Simulation summary

Compound; System; Method; Remark; Result
the gas-phase dissociative electron attachment e⁻ + AsH2Br → AsHBr + H⁻; -; r²SCAN-D4//ωB97X-D3(BJ); not checked against measurements; thermodynamic threshold energy at 0 K 2.17 eV
macedonite (lead(II) titanate); phosphorus at the titanium position; r²SCAN with HSE06 band edges + a polaron self-interaction correction; "a charge may not be stable; this method missed its lab check on levels"; "E_ZPL (hole capture, initial charge 0) 2.77 eV; relaxation energy E_rel (hole capture, initial charge 0) 0.66 eV; ⟨ħω⟩ (h⁺ capture, initial q = 0) 74 meV; lower bound on the HR factor for hole capture at charge 0 8.9; classical energy barrier for hole capture by multiphonon emission at charge 0 1.68 eV; emission FWHM at 300 K for hole capture in charge state 0 0.55 eV"